DFT results

Sr₄Ni₃PdIn₄ in No. 6, +2% biaxial strain in the (010) plane
functional: PBEsol
remark: doubtful
energy relative to the unstrained cell: 3.549 meV/atom

TiV2NiSi2 in R-3m, -4.5% biaxial strain in the (0001) plane
functional: r2SCAN
energy relative to the unstrained cell: 30.73 meV/atom
mean in-plane stress, positive in tension: -6.374 GPa

CuC₂N₃ (copper(I) dicyanamide) in No. 63, +2% uniaxial strain along [001], other dimensions held
functional: rev-vdW-DF2
energy relative to the unstrained cell: 1.253 meV/atom
uniaxial stress, positive in tension: 2.066 GPa

LuBiO₄ in No. 14, -0.5% uniaxial strain along [001]
functional: PBEsol
energy relative to the unstrained cell: 0.193 meV/atom
uniaxial stress, positive in tension: -0.949 GPa

Co₅Pd in No. 123, +1.5% biaxial strain in the (110) plane
functional: PBEsol
remark: doubtful
energy relative to the unstrained cell: 4.062 meV/atom

UFe₄Si₄ in No. 87, +1.2% biaxial strain in the (001) plane
functional: PET-OMat-S (machine-learned potential)
remark: not the ground state
energy relative to the unstrained cell: 4.095 meV/atom
mean in-plane stress, positive in tension: 3.875 GPa

HfCrRuAl in No. 216, +2.4% biaxial strain in the (111) plane, other dimensions held
functional: SevenNet-0 (machine-learned potential)
energy relative to the unstrained cell: 20.38 meV/atom
mean in-plane stress, positive in tension: 8.485 GPa

Li₂AgAsSeS₃ in No. 8, -2.4% biaxial strain in the (100) plane
functional: PBEsol
energy relative to the unstrained cell: 5.163 meV/atom
mean in-plane stress, positive in tension: -1.506 GPa

Sr₄Ag₃Sn in No. 25, +1% biaxial strain in the (001) plane
functional: PBEsol
remark: doubtful
energy relative to the unstrained cell: 0.876 meV/atom

Ti₂N₂S in No. 36, +2% uniaxial strain along [001], other dimensions held
functional: PBEsol
energy relative to the unstrained cell: 1.792 meV/atom
uniaxial stress, positive in tension: 1.666 GPa

B11 TiCu, +1.5% shear strain between [001] and [100]
functional: MACE-MPA-0 (machine-learned potential)
energy relative to the unstrained cell: 0.858 meV/atom
shear stress: 1.272 GPa

TiSn2Pt2Se10 in P3m1, +2.4% uniaxial strain along [1-100]
functional: r²SCAN+rVV10
energy relative to the unstrained cell: 4.473 meV/atom
uniaxial stress, positive in tension: 2.615 GPa

Pt₂Sn₃ in No. 11, +1.5% biaxial strain in the (010) plane
functional: r2SCAN
remark: doubtful
energy relative to the unstrained cell: 2.726 meV/atom

CrF₆ (chromium(VI) fluoride) in No. 148, +1.5% biaxial strain in the (11-20) plane
functional: r²SCAN+rVV10
energy relative to the unstrained cell: -0.107 meV/atom
mean in-plane stress, positive in tension: 0.584 GPa

Cs₂SnGeI₆ in No. 160, +2% uniaxial strain along [11-20], other dimensions held
functional: PBEsol
energy relative to the unstrained cell: 1.496 meV/atom
uniaxial stress, positive in tension: 0.554 GPa

BaTiO₃ (barium metatitanate) in No. 38, +1.5% shear strain between [010] and [100]
functional: r2SCAN
energy relative to the unstrained cell: 1.133 meV/atom
shear stress: 1.857 GPa

Nb₂Ni₂Zn₃ in No. 12, -2% uniaxial strain along [010]
functional: SevenNet-l3i5 (machine-learned potential)
energy relative to the unstrained cell: 1.153 meV/atom
uniaxial stress, positive in tension: -1.194 GPa

Ca₃Ga₄Si₂ in No. 12, +1% uniaxial strain along [100]
functional: PET-MAD-S 1.6 (machine-learned potential)
energy relative to the unstrained cell: 0.498 meV/atom
uniaxial stress, positive in tension: 0.719 GPa

AlNi in No. 12, +3% biaxial strain in the (001) plane, other dimensions held
functional: MACE-MPA-0 (machine-learned potential)
energy relative to the unstrained cell: 22.43 meV/atom
mean in-plane stress, positive in tension: 8.547 GPa

In6S7 in P21/m, +1.5% biaxial strain in the (001) plane
functional: MACE-MPA-0 (machine-learned potential)
energy relative to the unstrained cell: 2.367 meV/atom
mean in-plane stress, positive in tension: 1.027 GPa

HgAsSb in No. 156, +2% biaxial strain in the (0001) plane, other dimensions held
functional: mBEEF
remark: doubtful
energy relative to the unstrained cell: 2.264 meV/atom

ordered Hg₀.₄Zn₀.₆S in No. 160, -2% uniaxial strain along [1-100]
functional: PBEsol
energy relative to the unstrained cell: 1.798 meV/atom
uniaxial stress, positive in tension: -1.248 GPa

BaS (barium monosulfide) in No. 194, +2.25% shear strain between [0001] and [11-20]
functional: OFR2
energy relative to the unstrained cell: 1.324 meV/atom
shear stress: 0.602 GPa

wolframite indium orthotantalate in No. 13, +1% biaxial strain in the (001) plane
functional: PET-OMat-S (machine-learned potential)
energy relative to the unstrained cell: 2.030 meV/atom
mean in-plane stress, positive in tension: 2.566 GPa